DFT results

intermetallic CuAuZnAl (space group #216) / DFT-r2SCAN / occupation n_3p per Al atom: 3.0 / occupied Al 3p band centre relative to E<sub>F</sub>: -4.46 eV
holmium ruthenium bromide Ho<sub>4</sub>RuBr<sub>5</sub> (space group #134) / r²SCAN+rVV10 shifted to the HSE06 gap (remark: 4f levels left out) / computed offset of the absorption onset above the band gap: 0.21 eV / direct absorption edge (α = 10 μm⁻¹): 1.50 eV / direct absorption coefficient at 589 nm: 27 per μm / ideal solar cell efficiency for a 0.5 μm thick absorber with direct absorption only: 22.0 %
RbMnPu2Se4 (space group Cmcm) / r²SCAN+rVV10 / net spin moment: 0.75 Bohr magnetons per atom
Na2HgGe2S6 (space group Cc) / DFT-r2SCAN / average volume of sodium atoms by Bader partitioning: 10.7 Å3 / average volume of mercury atoms by Bader partitioning: 24.1 Å3 / average volume of germanium atoms by Bader partitioning: 12.6 Å3 / average volume of sulfur atoms by Bader partitioning: 33.0 Å3